Computed values

cubic WRu₂Zn (space group Fm3̄m, #225) | r2SCAN+SOC | DOS within ~0.2 eV of EF: 0.131 states/eV per atom
hexagonal ScAuGa (space group P6̄2m, #189) | HSE06 hybrid DFT | DOS within ~0.2 eV of EF: 0.178 states/eV per atom
orthorhombic Au₃InSn₃Bi (space group Pmmm, #47) | rMGGAC | DOS within ~0.2 eV of EF: 0.404 states/eV per atom
rhombohedral AgErS₂ (space group R3̄m, #166) | DFT (PBEsol) | DOS within ~0.2 eV of EF: 1.502 states/eV per atom | mean carrier speed at the Fermi energy: 0.623 10⁵ m/s | spin polarization near the Fermi level: -85.56 % | largest atomic spin magnetic moment: 2.656 Bohr magnetons
trigonal Au₄Ga₃Bi₃ (space group P3m1, #156), +0.5% (0001) biaxial strain | r2SCAN meta-GGA | DOS within ~0.2 eV of EF: 0.382 states/eV per atom | energy difference ΔE with respect to the unstrained lattice: 0.368 meV atom⁻¹ | mean in-plane stress σ∥ (positive = tensile): 0.454 GPa
B2 VRu | rSCAN | DOS within ~0.2 eV of EF: 1.579 states/eV per atom | mean carrier speed at the Fermi energy: 3.085 10⁵ m/s
tetragonal Nb₂Pd₃Ag (space group P4mm, #99) | HSE06 hybrid DFT | DOS within ~0.2 eV of EF: 0.361 states/eV per atom
monoclinic HfTiMo₂N₂ (space group Pm, #6) | MS-PBEl | DOS within ~0.2 eV of EF: 0.430 states/eV per atom
trigonal Ni₂RhAl₃ (space group P3m1, #156) | r2SCAN meta-GGA | DOS within ~0.2 eV of EF: 0.535 states/eV per atom | VRH shear modulus G: 73.27 GPa | Hill-averaged Young's modulus: 190.4 GPa | elastic stiffness coefficient c11: 253.9 GPa | elastic stiffness coefficient c12: 118.8 GPa | elastic stiffness coefficient c13: 82.40 GPa
cubic DyCuPb (space group F4̄3m, #216) | PBEsol+U | DOS within ~0.2 eV of EF: 2.613 states/eV per atom | mean carrier speed at the Fermi energy: 0.472 10⁵ m/s | spin polarization near the Fermi level: -94.09 % | largest atomic spin magnetic moment: 4.814 Bohr magnetons
Zr2Ir3CuSi4 (space group P-4m2), +3% biaxial strain in the (001) plane | HSE06 hybrid DFT | DOS within ~0.2 eV of EF: 0.387 states/eV per atom | mean in-plane stress σ∥ (positive = tensile): 4.698 GPa
orthorhombic Ca₃Y (space group Cmmm, #65), at a pressure of 4 GPa | WC | DOS within ~0.2 eV of EF: 1.595 states/eV per atom | mean carrier speed at the Fermi energy: 1.542 10⁵ m/s
orthorhombic Al₃Sb₂Se (space group Immm, #71) | SG4 | DOS within ~0.2 eV of EF: 0.274 states/eV per atom
orthorhombic Hf₂TiCrN₄ (space group Pmm2, #25), +1.6% (100) biaxial strain | DFT-LDA | DOS within ~0.2 eV of EF: 0.396 states/eV per atom | spin polarization near the Fermi level: -2.35 % | largest atomic spin magnetic moment: 1.855 Bohr magnetons
monoclinic FeSi₂ (space group C2/m, #12) | optB88-vdW | DOS within ~0.2 eV of EF: 0.398 states/eV per atom
orthorhombic RuPt₄NiSi₄ (space group Amm2, #38) | r2SCAN meta-GGA (remark: doubtful) | DOS within ~0.2 eV of EF: 0.399 states/eV per atom
Ca2Ti2As2OCl2 (space group I4/mmm) | MS-B86bl | DOS within ~0.2 eV of EF: 0.244 states/eV per atom | spin polarization near the Fermi level: 42.04 % | largest atomic spin magnetic moment: 0.556 Bohr magnetons
Ti2AlN (space group P63/mmc) | rSCAN | DOS within ~0.2 eV of EF: 0.452 states/eV per atom
trigonal Cd₂SnO₃ (space group P3̄m1, #164) | DFT-LDA | DOS within ~0.2 eV of EF: 0.135 states/eV per atom
MnPtNi4 (space group Cmmm) | HSE06 hybrid DFT | DOS within ~0.2 eV of EF: 0.286 states/eV per atom | spin polarization near the Fermi level: -27.86 % | largest atomic spin magnetic moment: 4.170 Bohr magnetons
orthorhombic ScRu₂BP (space group Cmcm, #63), lattice fixed to that of YRu₂BP | DFT (PBEsol) | DOS within ~0.2 eV of EF: 0.521 states/eV per atom | VRH shear modulus G: 55.83 GPa | Hill-averaged Young's modulus: 150.4 GPa | Poisson's ratio (Hill): 0.347 | longitudinal acoustic velocity (polycrystalline average): 6.040 km s⁻¹ | vt (polycrystal): 2.924 km s⁻¹
Ni3Bi (space group I4/mmm) | WC | DOS within ~0.2 eV of EF: 0.893 states/eV per atom | mean carrier speed at the Fermi energy: 3.253 10⁵ m/s
monoclinic Co₂AgNi₅ (space group P2, #3), +1.5% biaxial strain in (001), no Poisson relaxation | DFT (PBEsol) | DOS within ~0.2 eV of EF: 1.302 states/eV per atom | spin polarization near the Fermi level: -74.24 % | largest atomic spin magnetic moment: 1.741 Bohr magnetons | energy difference ΔE with respect to the unstrained lattice: 7.094 meV atom⁻¹ | mean in-plane stress σ∥ (positive = tensile): 6.724 GPa
orthorhombic VCrB₂ (space group Amm2, #38), +2.25% (001) biaxial strain | r2SCAN meta-GGA | DOS within ~0.2 eV of EF: 0.543 states/eV per atom | mean carrier speed at the Fermi energy: 3.531 10⁵ m/s | energy difference ΔE with respect to the unstrained lattice: 17.36 meV atom⁻¹ | mean in-plane stress σ∥ (positive = tensile): 14.08 GPa